First-principles data

hexagonal La₂O₃, Ge-Y pair (GeLa–YLa), charge 0, spin 1/2, about Cs symmetry, nucleus: La with 7 O at 2.37 to 2.83 Å, 3.87 Å from the atom with the most spin, mean of 2 alike
functional: r2SCAN on HSE06 geometries
remark: this charge is never the stable one
Voronoi spin population of the atom: 0.005 electrons

the gas-phase dissociative ionization e⁻ + Cr(CO)5(N2) → Cr(CO)5 + N2⁺ + 2 e⁻
functional: r2SCAN-D4//ωB97X-D3(BJ)
reaction threshold energy from thermochemistry at 0 K: 16.58 eV

regular Si-O bond near the a-Y₂O₃/a-SiO₂ interface, 0.7 Å into the amorphous SiO2 from interface 1, total charge 0, reaction: among the atoms of Si-O + a free H atom, a step that breaks Y-O, Y-O and Si-O and forms Y-O, Y-O, Y-O and O-H
functional: RPBE
remark: one path at one site in one model; a more direct path may be much lower; an end point may not be fully relaxed; may include a change elsewhere in the stack; not checked against measurements
TS energy relative to the neutral site and a gas-phase H atom: 1.23 eV

Si0.5Ge0.5(100)-(2×1), with one H on each dimer atom, etch step (*Si)SiH3 → *SiH + SiH2(g) (SiH2 leaving; once the site has reacted with 2 H2), at the Si that starts bonded to H at 1.48, H at 1.49, H at 1.49 and Si at 2.35 Å, whose 1.48 Å bond breaks, whose 2.35 Å bond breaks, 1.22 nm² cell
functional: r2SCAN+rVV10
remark: may include the relief of strain in an etched pit; one random arrangement of the alloy
Δμ per cell along the outward normal (final minus initial surface, any gaseous product removed): 0.03 e Å

amorphous In-Ga-Zn-O (In:Ga:Zn = 1:3:6), Zn atom (bonded to 5 O; 2.66 Å from the defect) at interstitial H (charge +1; as a hydroxyl; nearest metals Zn at 2.3 Å, Ga at 2.5 Å, Ga at 2.6 Å, Zn at 2.7 Å and Ga at 3.1 Å)
functional: DFT-r2SCAN
remark: such values missed their lab check; a learned potential made the glass
⁶⁷Zn C_Q: 11.6 MHz
quadrupole asymmetry parameter η: 0.63

short-circuited Ni/o-Hf₀.₅Zr₀.₅O₂/Ni heterostructure (polar Pca2_1 phase, all layers (001)-oriented), 4 cation planes thick, ordered alloy, fcc Ni strained to fit the film, abrupt single-domain model, polarization counted from cubic fluorite, at the interface that the polarization points toward
functional: r2SCAN+rVV10
remark: not checked against measurements
interfacial Zr–Ni contact density (Zr in the film, Ni in the electrode): 20.8 per nm²
d_min(Zr_film–Ni_electrode): 2.55 Å
average Zr(film)–Ni(electrode) contact distance: 3.12 Å

monoclinic ZrO₂ [P2₁/c, No. 14], Cl-Y pair (ClO–YZr), charge +1, spin 1/2, on the O site with 3 Zr at a mean 2.09 Å, about C1 symmetry, nucleus: Zr with 6 O at 2.02 to 2.30 Å and 1 Cl at 2.47 Å, 2.3 Å from the atom with the most spin
functional: r2SCAN on HSE06 geometries
remark: this charge is never the stable one; the isotropic part is numerically unsure by about 3 MHz; the isotropic part lacks core polarization; in a test radical the isotropic part was over 25% off the all-electron value
isotropic hyperfine parameter a for zirconium-91: 6.36 MHz

bond scission of adsorbed N₂H₄ that gives NH₂NH* and H* on platinum (111)
functional: RPBE//rev-vdW-DF2
intrinsic activation energy of the surface step, from the adsorbed reactant: 1.05 eV
ETS relative to the gas-phase reactant: 0.28 eV

amorphous Ga-Zn mixed oxide with a molar Ga-to-Zn ratio of 5:1, O atom (neighbours Ga at 1.86 Å (which has 4 O), Ga at 1.93 Å (3 O), Ga at 1.94 Å (5 O); 2.71 Å from the defect) at an O vacancy holding one H (charge 0; as H on metal; the missing O was bonded to 2 Ga and 1 Zn; nearest metals Ga at 1.6 Å, Zn at 2.1 Å, Ga at 2.8 Å, Ga at 3.1 Å and Ga at 3.2 Å)
functional: DFT-r2SCAN
remark: a learned potential made the glass; this form is never the stable one in HSE06
site-projected s spin magnetisation (PAW sphere): 0.011 electrons
p-projected spin density integrated over the atomic PAW sphere: 0.059 electrons

gas-phase reaction MoCp(CO)2(NO) → Mo(CO)2(NO) + Cp
functional: a collision-limit estimate on CCSD(T)//PBE0-D3(BJ)
remark: not checked against measurements; a large T1 diagnostic; the program warned about an electronic state
log10 k∞ (s⁻¹), upper bound, 200 °C: -36.1
log10 k∞ (s⁻¹), upper bound, 300 °C: -26.1
log10 k∞ (s⁻¹), upper bound, 400 °C: -19.1

amorphous In-Ga-Zn-O (In:Ga:Zn = 3:2:1), O atom (bonded to 3 In and 1 Ga; to 2 In and 1 Ga without the defect; 3.63 Å from the defect) at interstitial H (charge -1; as H on metal; nearest metals In at 1.8 Å, In at 2.2 Å, Zn at 2.8 Å, In at 3.2 Å and Ga at 3.4 Å)
functional: DFT-r2SCAN
remark: not checked against measurements; a learned potential made the glass; usually not the lowest form at this charge; without the cell's charged background, about 0.2 eV higher per unit of positive charge; with the core hole its sign may differ
O 1s binding energy shift without final-state effects, relative to the O average in the defect-free film: 0.17 eV
initial-state O 1s core-level shift (CLS) from the same atom's binding energy in the pristine structure: 0.21 eV

first transition structure in the reaction where the H₂F₃⁻ anion cleaves the Si–N bond of Si(NH₂)(OH)₂–NHSiH₃ (a molecular model of silicon nitride) in water, 3 further explicit waters, etchant at 1 mol/L, associative path; at this point: Si-F forms
functional: B3LYP-D4/C-PCM
r(Si–N_leaving): 1.696 Å
magnitude of the imaginary frequency ν‡: 134 cm-1
length of the forming Si–F bond: 2.361 Å
angle between the forming bond and the leaving-group bond: 78 deg

Hf₀.₅Zr₀.₅O₂:(Zn,W) in the polar Pca2₁ phase, on 6.25% and 6.25% of cation sites respectively, stress-free, one quasi-random Hf14Zr14Zn2W2O64 cell, uniform polarization reversal with the polar and spacer layers swapping roles
functional: HSE06 on r2SCAN+rVV10 geometries
remark: not checked against measurements; may be too low, as this method's own top may lie elsewhere; another path to the same state is lower
barrier height for polarization switching: 29.3 meV per formula unit

a bilayer of ZrSSe (Se-Zr-S from the bottom) on SnSe2 sliding from AbC AcB to AbC BaC stacking, sites lettered from the bottom, anions in capitals, strained to a common lattice
functional: optB86b-vdW
remark: not checked against measurements
cell parameter a: 3.766 Å
change in the electrostatic potential step (top vacuum minus bottom vacuum): -145.6 mV
half the magnitude of the change in 2D out-of-plane polarization on switching: 0.644 pC/m

Zr(CH₃O)Cl₃···CH₃OH precursor complex on the gas-phase protolysis pathway to Zr(CH₃O)₂Cl₂ + HCl, singlet
functional: ωB97X-D3(BJ)
zirconium–chlorine distance for the bond that the reaction cleaves: 2.39 Å
Mayer bond index of the Zr-Cl bond that the reaction cleaves: 0.90
hydrogen–oxygen distance for the bond that the reaction cleaves: 0.97 Å
Mayer bond index of the H-O bond that the reaction cleaves: 0.94
separation of the zirconium and oxygen atoms between which the reaction forms a bond: 2.33 Å
Mayer bond order (MBO) of the Zr–O bond created during the reaction: 0.28

amorphous In-Ga-Zn-O (In:Ga:Zn = 2:1:2), H atom (neighbours In at 1.89 Å (which has 4 O), In at 1.96 Å (5 O); nearest O at 2.51 and 2.66 Å) at an O vacancy holding two H (charge 0; as two H on metals; the missing O was bonded to 3 In and 1 Zn; nearest metals In at 2.0 Å, Zn at 2.1 Å, In at 2.2 Å, In at 2.3 Å and Zn at 3.6 Å)
functional: DFT-r2SCAN
remark: such values missed their lab check, which had only other elements; a learned potential made the glass
electric quadrupole coupling constant C_Q of the ²H nucleus: 0.050 MHz
quadrupole asymmetry parameter η: 0.38